First-principles data

ωB97X-D3(BJ) gives the Pt(CH₃)₂(CO)₂ + Cl → Pt(CH₂)(CH₃)(CO)₂ + HCl abstraction transition state in the gas phase (on the doublet potential energy surface) a C-H distance (breaking bond) of 1.35 Å, a C-H Mayer bond order (breaking bond) of 0.46, a Cl-H distance (forming bond) of 1.50 Å and a Cl-H Mayer bond order (forming bond) of 0.56.
r2SCAN on r2SCAN+rVV10 geometries gives an O atom (bonded to C, and to Zr of the surface) of intact adsorbed CoCp(CO)2 on OH-terminated m-ZrO₂(-111) (4.5 bridging OH nm⁻²) (at a coverage of 0.75/nm²) (remark: less sure, as electrons probably drifted into a level that the hole pulls down) a Bader charge of O (with the core hole, counting its charge) of -0.72 e and an adsorbate's gain of Bader electrons with the core hole (which overstates the charge transfer) of 0.11.
rev-vdW-DF2 gives RuH(PF₃)₄ on the mixed aluminum/ruthenium-terminated RuAl (110) surface a shortest bond from adsorbate Ru to surface Ru of 2.79 Å, a shortest bond from adsorbate Ru to surface Al of 2.79 Å, a shortest bond from adsorbate F to surface Ru of 2.21 Å, a shortest bond from adsorbate P to surface Ru of 2.29 Å, a shortest bond from adsorbate H to surface Ru of 1.86 Å and a shortest bond from adsorbate H to surface Al of 1.94 Å.
ωB97M-V/SMD//B3LYP-D4 with no outer waters gives [Sn(C₆H₄O₂)(OH)₄]2- (solvent: water) (octahedral, singlet, ligand bound by 2 phenolic O; ligand, in any protonation state: catecholate) an intrinsic atomic orbital charge on Sn of 1.90 e, an intrinsic atomic orbital charge on the catecholate ligand of -1.38 e, a mean intrinsic atomic orbital charge per hydroxide ligand of -0.63 e and an intrinsic atomic orbital charge on the most positive H of 0.378 e.
GGA-PBEsol gives Co at the Mo(110)/TaN(0001) coincidence interface with N-terminated WC-type TaN (areal solute density 1/1.05 nm⁻², commensurate 15:14 surface cells, θ = 0.4°, ε(TaN) = 1.4%, -0.7%) (remark: not checked against measurements; an idealized interface, with no sites tried inside the TaN) a segregation energy from a substitutional site in bulk Mo (negative if bound) (most stable site) of -0.45 eV.
HSE predicts that an In vacancy near the interface of pseudomorphic In0.5Ga0.5As on InP(001) (8.1 Å into the In0.5Ga0.5As from interface 1, at a site bonded to 4 As) (remark: one site in one model; shallow levels aren't counted; the defect moves or rebonds away from this site) has a stable charge with the Fermi level at the VBM of In0.5Ga0.5As of 3 e and a stable charge with the Fermi level at the CBM of In0.5Ga0.5As of -2 e.
transition-state theory on HSE06-D3(BJ)//r2SCAN+rVV10 predicts that the reaction O-AlMe2* + iPrOH → O-AlMe(OiPr)* + CH4 (co-reactant's ligand exchange; following O-H* + AlMe3 → O-AlMe2* + CH4; the grafted Al is bonded to one O and one OH of the surface) on α-cristobalite SiO₂(101) with a single-silanol density of 4.9 nm⁻² (in-plane supercell area of 1.63 nm²) (remark: r2SCAN+rVV10 missed its lab check on barriers) has a log10 of the rate constant of crossing the barrier in s⁻¹ (from the adsorbed state, 100 °C) of 1.8, a log10 of the rate constant of crossing the barrier in s⁻¹ (from the adsorbed state, 200 °C) of 4.1, a log10 of the rate constant of crossing the barrier in s⁻¹ (from the adsorbed state, 300 °C) of 5.6 and a log10 of the rate constant of crossing the barrier in s⁻¹ (from the adsorbed state, 400 °C) of 6.7.
r2SCAN+rVV10 gives Mg_6 on Si(100)-(2×1) fully terminated by H at one H per dimer atom (most stable configuration found, no reaction with the surface) (remark: this method missed its lab check; a larger cell may hold a lower, longer shape; rests on an intact structure that is metastable against reacting with the surface) an energy per atom relative to the bulk metal of 1.14 eV and a binding energy per atom against free atoms (positive if bound) of 0.68 eV.
r2SCAN+rVV10 gives ClF₃/GaAs(110), clean surface (coverage 0.74 per nm², reacted: split into Cl (on As), F (on As) and 2 × F (on Ga), 3 Cl-F bonds opened) a shortest bond from adsorbate Cl to surface As of 2.22 Å, a shortest bond from adsorbate F to surface Ga of 1.79 Å and a shortest bond from adsorbate F to surface As of 1.78 Å.
PBEsol ΔSCF on r2SCAN geometries gives P on Si's site next to a vacancy of Hf in HfSiO4 [I41/amd] (charge -1, atom: P with 4 O at 1.50 to 1.56 Å, part of the defect) (remark: such values missed their lab check, which had only other elements) a core-level P 2p binding-energy shift (relative to P on Si's site at charge +1) of -1.10 eV.
HISS + transition-state theory with a kT/h prefactor predicts that an O vacancy near the SiO₂/Si₀.₇₅Ge₀.₂₅(001) interface, with Si₀.₇₅Ge₀.₂₅ strained to Si (2.0 Å into the amorphous SiO2 from interface 1, total charge 0, reaction: Si-Si + NH3 → Si-NH2 + H-Si) (remark: one path at one site in one model; an end point may not be fully relaxed; more than one step, with one saddle converged; not checked against measurements) has a log10 of the zero-point-corrected forward rate per second (at 125 °C) of 2.9 and a log10 of the zero-point-corrected forward rate per second (at 400 °C) of 7.2.
transition-state theory on r2SCAN+rVV10 with PBEsol's prefactor gives a single Ir adatom at an A step (with a square microfacet) of Hf(0001) (remark: this method missed its lab check on barriers; the program warned about an electronic state; the slab's magnetism may be an artefact; the prefactor is assumed, and may be tenfold off) a rate per path of descending the step by a hop (25 °C) of 0.025 s⁻¹, a rate per path of descending the step by a hop (100 °C) of 17 s⁻¹, a rate per path of descending the step by a hop (250 °C) of 28000 s⁻¹ and a rate per path of descending the step by a hop (400 °C) of 1.7e+06 s⁻¹.
r2SCAN with semicore states gives a Zn atom (bonded to 4 O at 1.90 to 2.13 Å) in amorphous mixed oxide of indium, gallium and zinc in the atomic proportions 1:3:6 (defect-free, melt-quenched sample 6) (remark: such values missed their lab check; a learned potential made the glass) a quadrupole coupling C_Q of ⁶⁷Zn of -26.2 MHz.
RPBE//rev-vdW-DF2 predicts that adsorbed Ni(CO)₃ on the Si-terminated (111) surface of NiSi₂ at a preadsorbed Si coverage of 15.6 atoms nm⁻² (in-plane cell area 1.15 nm²) (remark: the same calculation in rev-vdW-DF2 missed its lab check on clean surfaces; it binds differently on the clean surface) has a change in adsorption energy from the clean surface (positive if weaker) of -0.01 eV.
r²SCAN gives a N-for-O substitution (N_{O}) in orthorhombic HfO₂ [Pca2₁] (O site in a shell of 3 Hf, mean radius 2.10 Å, charge states +2 and +1 with net moments of 1 μB and 0 μB respectively, the +2 state being metastable) (remark: from an extrapolated curve; such values missed their lab check) a relaxation energy (charge +2, from the geometry of charge +1) of 1.18 eV and a Huang Rhys factor (charge +2, from the geometry of charge +1) of 33.
PBEsol (partly with r2SCAN force constants) + T-matrix and Boltzmann transport predicts that an interstitial N atom (Nᵢ) in α-BeO (charge state -1, free-carrier scattering neglected, defect concentration 1 × 10²⁰ cm⁻³) (remark: the same calculation in r2SCAN missed its lab check on dopants that give free carriers; the defect's scattering is probably a little low) has a mean phonon-defect scattering rate from the force-constant change alone (3 THz) of 2.7 ns⁻¹, a mean phonon-defect scattering rate from the force-constant change alone (4 THz) of 11 ns⁻¹, a mean phonon-defect scattering rate from the force-constant change alone (6 THz) of 190 ns⁻¹, a mean phonon-defect scattering rate from the force-constant change alone (8 THz) of 130 ns⁻¹, a mean phonon-defect scattering rate from the force-constant change alone (12 THz) of 120 ns⁻¹ and a mean phonon-defect scattering rate from the force-constant change alone (16 THz) of 130 ns⁻¹.
GGA-PBEsol gives Pd diffusion in bulk Ir (remark: the same calculation in r2SCAN missed its lab check) an activation energy including any defect formation of 4.54 eV.
ωB97M-V//ωB97X-D3(BJ) gives the metathesis reaction MoO₂I₂ + TiCl₄ → MoO₂ClI + TiCl₃I in the gas phase (remark: not checked against measurements) a reaction enthalpy at 298 K of 12.6 kJ/mol, a Gibbs energy of reaction at 100 °C and 1 bar of 6.2 kJ/mol, a Gibbs energy of reaction at 200 °C and 1 bar of 4.7 kJ/mol, a Gibbs energy of reaction at 300 °C and 1 bar of 3.1 kJ/mol and a Gibbs energy of reaction at 400 °C and 1 bar of 1.6 kJ/mol.
r2SCAN+rVV10 gives the ligand transfer F* + SiCl4 → Cl* + SiFCl3, which hands Cl to the added Zn atom (originally bonded to 5 F) on (110) surface of ZnF₂ with one extra ZnF₂ unit (surface area of 1.65 nm² per cell) a Cl-Zn distance at the transition state (a bond that the reaction forms) of 2.42 Å, a Si-F distance at the transition state (a bond that the reaction forms) of 2.31 Å, a Si-Cl distance at the transition state (a bond that the reaction breaks) of 2.13 Å, a F-Zn distance at the transition state (a bond that the reaction breaks, shorter of two) of 1.95 Å, a F-Zn distance at the transition state (a bond that the reaction breaks, longer of two) of 2.01 Å and a lower bound on the transition state's imaginary frequency of 80 cm-1.
r²SCAN predicts that a Zn atom (with a share of the trapped electrons; neighbours O at 1.95 and 1.95 Å; nearest metal In at 2.60 Å; 4.07 Å from the defect) at interstitial H (charge -1; as a hydroxyl; nearest metals Zn at 2.5 Å, Zn at 2.5 Å, Zn at 2.6 Å, Zn at 2.7 Å and In at 2.9 Å) in a-In-Zn-O (cation ratio In:Zn = 1:5) (remark: not checked against measurements; a learned potential made the glass; it may ionize in a larger cell; metals trap two of the electrons, and in HSE06 such forms are almost never as stable as charge +1; includes a lasting rearrangement of the glass; without the cell's charged background, about 0.2 eV higher per unit of positive charge; with the core hole its sign may differ) has an initial-state Zn 1s binding-energy shift (relative to its element's mean in the defect-free film) of 1.17 eV and an initial-state Zn 1s binding-energy shift (relative to the same atom without the defect) of 0.68 eV.
DD-PBE0 on HSE06 geometries gives Ti on Mg's site next to a vacancy of Mg in MgO [Fm-3m] (charge +1, spin 1/2, about Cs symmetry, nucleus: O with 6 Mg at 2.08 to 2.14 Å, 2.93 Å from the atom with the most spin) (remark: HSE06, which gave the structure, may spread the hole too far) an isotropic ¹⁷O hyperfine coupling a of -3.38 MHz, an axial ¹⁷O hyperfine coupling b (A∥ = a + 2b) of -5.21 MHz, a quadrupole coupling eQVzz/h of ¹⁷O of -0.79 MHz and a net spin on the atom (in its Voronoi cell) of 0.028 electrons.
transition-state theory with Eckart tunneling on ωB97M-V//ωB97X-D3(BJ) (ωB97X-V for some structures) predicts that the gas-phase protolysis Ru(CH3)Cp(CO)2 + HCOOH → Ru(HCOO)(CH3)(CO)2 + CpH (remark: this method missed its lab check on rates; part of the path wasn't followed, so the barrier may be higher) has a log10 of the reaction probability per collision (100 °C, high-pressure limit) of -26.2, a log10 of the reaction probability per collision (200 °C, high-pressure limit) of -21.9, a log10 of the reaction probability per collision (300 °C, high-pressure limit) of -19.1 and a log10 of the reaction probability per collision (400 °C, high-pressure limit) of -17.0.
r2SCAN with semicore states gives an O atom (bonded to 1 Ga and 3 Zn at 1.89 to 2.46 Å) in a-Ga-Zn-O (cation ratio Ga:Zn = 1:5) (defect-free, melt-quenched sample 4) (remark: such values missed their lab check; a learned potential made the glass) a quadrupole coupling C_Q of ¹⁷O of 4.00 MHz.
r²SCAN gives a Zn atom (bonded to 5 O; 3.75 Å from the defect) at interstitial H (charge -1; as H on metal; nearest metals Zn at 1.6 Å, Zn at 1.7 Å, Zn at 2.0 Å, Zn at 2.6 Å and Zn at 3.4 Å) in a-In-Zn-O (cation ratio In:Zn = 1:3) (remark: not checked against measurements; a learned potential made the glass; usually not the lowest form at this charge; without the cell's charged background, about 0.2 eV higher per unit of positive charge; with the core hole its sign may differ) an initial-state Zn 1s binding-energy shift (relative to its element's mean in the defect-free film) of -0.39 eV and an initial-state Zn 1s binding-energy shift (relative to the same atom without the defect) of 0.00 eV.